First-principles data

At the transition-state theory on ωB97M-V//PBE0-D3(BJ) level, the gas-phase reaction AsH2(NEtMe) → AsH2(NHMe) + C2H4 (remark: not checked against measurements) shows a log10 of the high-pressure-limit rate constant in s⁻¹ at 200 °C of -17.2, a log10 of the high-pressure-limit rate constant in s⁻¹ at 300 °C of -11.8 and a log10 of the high-pressure-limit rate constant in s⁻¹ at 400 °C of -8.0.
At the LAK on r²SCAN geometries level, an O atom (bonded to 3 In; 3.06 Å from the defect) at interstitial H (charge -1; as H on metal; nearest metals Zn at 1.7 Å, In at 1.9 Å, In at 2.9 Å, Zn at 3.1 Å and In at 3.5 Å) in In-Ga-Zn oxide (amorphous, 5:1:3 metal atomic ratio) (remark: such values missed their lab check; a learned potential made the glass; usually not the lowest form at this charge; includes a lasting rearrangement of the glass) shows a C_Q (e²qQ/h) of ¹⁷O of 5.65 MHz.